Simulation summary

We ran HSE on Y3AgAu2Cu3In3 in Imm2 and found that its electronic DOS in a window of about ±0.4 eV centered on the Fermi energy is 0.294 states/eV per atom and its mixing enthalpy with respect to F4̄3m YAgCuIn and F4̄3m YAuCuIn is -0.154 meV atom⁻¹.

When ScTaTiFe3 in I4/mmm is calculated with HSE, the electronic DOS in a window of about ±0.4 eV centered on the Fermi energy is 0.122 states/eV per atom and the mixing enthalpy with respect to P4/mmm ScTi₂Fe₃ and P4/mmm ScTa₂Fe₃ is 28.34 meV atom⁻¹.

We ran revTPSS on Mo₂VN₃ in R32, #155 and found that its electronic DOS in a window of about ±0.4 eV centered on the Fermi energy is 0.526 states/eV per atom.

We ran GAM on Pt3Au6ZnHg2 in Cmm2 and found that its electronic DOS in a window of about ±0.4 eV centered on the Fermi energy is 0.330 states/eV per atom.

We ran HISS on Ca4Au4AsP3 in Fmm2 and found that its electronic DOS in a window of about ±0.4 eV centered on the Fermi energy is 0.153 states/eV per atom and its mixing enthalpy with respect to P6̄m2 CaAuAs and P6̄m2 CaAuP is 0.285 meV atom⁻¹.

We ran WC on Ti2NbNi in Cmmm and found that its electronic DOS in a window of about ±0.4 eV centered on the Fermi energy is 1.184 states/eV per atom.

We ran rMS-RPBEl on TiSi₅Mo₂Ru₄ in I4/mmm, #139 and found that its electronic DOS in a window of about ±0.4 eV centered on the Fermi energy is 0.492 states/eV per atom.

When Ni₃Ag₂CuO₆ in C2/m, #12 is calculated with r²SCAN, the electronic DOS in a window of about ±0.4 eV centered on the Fermi energy is 0.222 states/eV per atom, the DOS spin polarization near EF is 56.77 % and the maximum local spin moment is 1.532 μB.

We ran HISS on Bi₆La₃Sb₂As in C2/m, #12 and found that its electronic DOS in a window of about ±0.4 eV centered on the Fermi energy is 0.442 states/eV per atom and its mixing enthalpy with respect to P4/mmm LaBi₂Sb and P4/mmm LaBi₂As is -3.558 meV atom⁻¹.

When NbTi₅C₃ in P31m, #157 is calculated with r2SCAN+SOC, the electronic DOS in a window of about ±0.4 eV centered on the Fermi energy is 0.746 states/eV per atom and the mixing enthalpy with respect to P3̄m1 Nb₂C and P3̄m1 Ti₂C is 0.908 meV atom⁻¹.

We ran r²SCAN on Zr₆MoTi₂N₃ in C2/m, #12 (under uniaxial strain of -3% in the [010] direction) and found that its electronic DOS in a window of about ±0.4 eV centered on the Fermi energy is 0.667 states/eV per atom, its E_strain is 6.674 meV atom⁻¹ and its stress along the uniaxial loading direction (positive for tension) is -4.173 GPa.

We ran HSE on ordered Sc₂Hf₀.₅Ti₀.₅Ir₃ in C2/m, #12 and found that its electronic DOS in a window of about ±0.4 eV centered on the Fermi energy is 0.263 states/eV per atom.

When Re9C2N in P-62m is calculated with GGA-PBEsol, the electronic DOS in a window of about ±0.4 eV centered on the Fermi energy is 0.420 states/eV per atom, the Voigt–Reuss–Hill shear modulus is 253.4 GPa, the Young's modulus E in the Hill approximation is 632.6 GPa, the maximum phonon frequency at Γ (simulation cell) is 675.2 cm^-1, the mixing enthalpy with respect to P6̄m2 Re₃N and P6̄m2 Re₃C is -8.237 meV atom⁻¹ and the ν_VRH is 0.248.

When W₃Te₄ in P6₃/m, #176 (under uniaxial strain of +3% in the [11̄00] direction) is calculated with MS2, the electronic DOS in a window of about ±0.4 eV centered on the Fermi energy is 0.552 states/eV per atom, the E_strain is 5.698 meV atom⁻¹ and the stress along the uniaxial loading direction (positive for tension) is 2.511 GPa.

When V4CrMo5 in Amm2 is calculated with r2SCAN+rVV10, the electronic DOS in a window of about ±0.4 eV centered on the Fermi energy is 0.648 states/eV per atom and the mixing enthalpy with respect to I4/mmm V₂Cr₃ and I4/mmm V₂Mo₃ is 21.32 meV atom⁻¹.

When NbCo in P4/mmm, #123 is calculated with HSE, the electronic DOS in a window of about ±0.4 eV centered on the Fermi energy is 0.801 states/eV per atom and the maximum phonon frequency at Γ (simulation cell) is 280.9 cm^-1.

We ran GGA-PBEsol on Au₂YMg in P4/mmm, #123 and found that its electronic DOS in a window of about ±0.4 eV centered on the Fermi energy is 0.506 states/eV per atom.

When Nb2VCuAu in I4mm is calculated with GGA-PBEsol (remark: doubtful: it relaxed to a cell whose proportions differ from the given one's by over 8%), the electronic DOS in a window of about ±0.4 eV centered on the Fermi energy is 0.700 states/eV per atom and the mixing enthalpy with respect to I4/mmm Nb₂VAu₂ and I4/mmm Nb₂VCu₂ is -20.02 meV atom⁻¹.

When Al₉Mo₂Nb in Fmmm, #69 is calculated with HISS, the electronic DOS in a window of about ±0.4 eV centered on the Fermi energy is 0.332 states/eV per atom.

We ran GGA-PBEsol on GaAl₂Ni₃Fe₃Ta₃ in Imm2, #44 and found that its electronic DOS in a window of about ±0.4 eV centered on the Fermi energy is 0.769 states/eV per atom, its DOS spin polarization near EF is -0.54 %, its maximum local spin moment is 0.896 μB and its mixing enthalpy with respect to F4̄3m TaFeNiAl and F4̄3m TaFeNiGa is -0.370 meV atom⁻¹.

When V₃C₂N in C2/m, #12 is calculated with r²SCAN, the electronic DOS in a window of about ±0.4 eV centered on the Fermi energy is 0.612 states/eV per atom and the maximum phonon frequency at Γ (simulation cell) is 731.9 cm^-1.

We ran HSE on AlRhPdZn in Imm2 and found that its electronic DOS in a window of about ±0.4 eV centered on the Fermi energy is 0.300 states/eV per atom.

When ordered MgMnSi₀.₇₅Ge₀.₂₅ in I4mm, #107 (under uniaxial strain of +1% in the [110] direction) is calculated with r²SCAN (remark: not the ground state; doubtful: the cells may be in different spin or electronic states, so their differences needn't come from the stated change), the electronic DOS in a window of about ±0.4 eV centered on the Fermi energy is 0.516 states/eV per atom, the DOS spin polarization near EF is -0.78 %, the maximum local spin moment is 3.230 μB, the E_strain is -1.366 meV atom⁻¹ and the stress along the uniaxial loading direction (positive for tension) is -1.555 GPa.

When Fe₂LaSrO₆ in Fm3̄m, #225 is calculated with MS-PBEl, the electronic DOS in a window of about ±0.4 eV centered on the Fermi energy is 0.317 states/eV per atom, the DOS spin polarization near EF is -40.13 % and the maximum local spin moment is 3.169 μB.

We ran GGA-PBEsol on AlMg₂In₃Y₃La₃ in Imm2, #44 and found that its electronic DOS in a window of about ±0.4 eV centered on the Fermi energy is 0.700 states/eV per atom, its Voigt–Reuss–Hill shear modulus is 29.09 GPa, its Young's modulus E in the Hill approximation is 73.93 GPa, its ν_VRH is 0.271, its isotropic aggregate VP is 4.057 km/s and its isotropic aggregate VS is 2.274 km/s.

We ran GGA-PBEsol on In₂ZnTi₃ in P4/mmm, #123 and found that its electronic DOS in a window of about ±0.4 eV centered on the Fermi energy is 0.931 states/eV per atom and its maximum phonon frequency at Γ (simulation cell) is 269.2 cm^-1.

When TiZrGe in P4/nmm, #129 is calculated with vdW-DF-cx, the electronic DOS in a window of about ±0.4 eV centered on the Fermi energy is 0.843 states/eV per atom.

We ran DFT-LDA on NbSn2PtTe8 in P2/m (remark: doubtful: it relaxed to a cell whose proportions differ from the given one's by over 8%) and found that its electronic DOS in a window of about ±0.4 eV centered on the Fermi energy is 0.588 states/eV per atom.

When CdAu5Ag2 in Immm is calculated with MS-PBEl, the electronic DOS in a window of about ±0.4 eV centered on the Fermi energy is 0.295 states/eV per atom.

We ran HSE on Ga₃In₄N₃As₄ in R3m, #160 and found that its electronic DOS in a window of about ±0.4 eV centered on the Fermi energy is 0.062 states/eV per atom.

We ran r²SCAN on Ti6Rh2Mn3Co in I4mm and found that its electronic DOS in a window of about ±0.4 eV centered on the Fermi energy is 0.476 states/eV per atom, its Voigt–Reuss–Hill shear modulus is 93.08 GPa, its Young's modulus E in the Hill approximation is 241.9 GPa, its maximum phonon frequency at Γ (simulation cell) is 363.2 cm^-1, its mixing enthalpy with respect to P4/mmm Ti₃RhCo₂ and P4/mmm Ti₃RhMn₂ is -6.033 meV atom⁻¹ and its ν_VRH is 0.299.

When Ag4Ni in C2/m is calculated with HSE, the electronic DOS in a window of about ±0.4 eV centered on the Fermi energy is 0.239 states/eV per atom.